First-principles data

| Compound | Space group | Theory | Elastic constant C44 [GPa] | Poisson's ratio (Hill average) | Longitudinal speed of sound in a polycrystal [km/s] | Transverse speed of sound in a polycrystal [km/s] | Elastic Debye temperature [K] |
|---|---|---|---|---|---|---|---|
| AuAlS2 | P42/m | MACE-MPA-0 (machine-learned potential) | 6.42 | 0.174 | 1.954 | 1.228 | 132.8 |